Simulation summary

* Li1 O2 Rb1 Zn1 (I-4m2, tetragonal): r²SCAN heat of formation -1.68 eV per atom
* Ca3InN (Pm-3m): GGA-PBEsol heat of formation -0.71 eV per atom
* Y2O2Se (P-3m1): r²SCAN heat of formation -3.42 eV per atom
* Ba1 Pb2 Sb2 (R3m, rhombohedral): r2SCAN+rVV10 heat of formation -0.55 eV per atom
* As5 Cu1 In2 Si2 (P1, triclinic): HSE heat of formation -0.19 eV per atom
* As2 Cd2 Ra1 (I4/mmm, tetragonal): r2SCAN+rVV10 heat of formation -0.72 eV per atom
* Cd1 Na2 Sb2 Sr1 (Pmc2_1, orthorhombic): r2SCAN+rVV10 heat of formation -0.76 eV per atom
* Au1 Ge1 H1 Sr1 (P3m1, trigonal): r²SCAN heat of formation -0.59 eV per atom